HSE06 on r2SCAN geometries run on amorphous In-Zn-O with In:Zn = 1:2, O atom (bonded to 2 In and 2 Zn; 3.09 Å from the defect) at an O vacancy (charge +2; the missing O was bonded to 1 In and 3 Zn; nearest metals Zn at 1.8 Å, In at 2.5 Å, Zn at 2.5 Å, Zn at 2.6 Å and In at 3.3 Å) (remark: such values missed their lab check; a learned potential made the glass; includes a lasting rearrangement of the glass) finished: ¹⁷O quadrupole coupling constant (C_Q) = 1.78 MHz
RPBE ΔSCF on r2SCAN+rVV10 geometries run on clean (110) surface of molybdenum, C atom (bonded to H and 2 C, and to 2 Mo of the surface) of intact adsorbed 2,2,6,6-tetramethyl-3,5-heptanedione (enol), at a coverage of 0.65/nm² (remark: not checked against measurements) finished: core-level C 1s binding-energy shift (relative to C bonded to H and 2 C in gaseous Hthd, after adding the adsorbate-free surface's work function) = -0.87 eV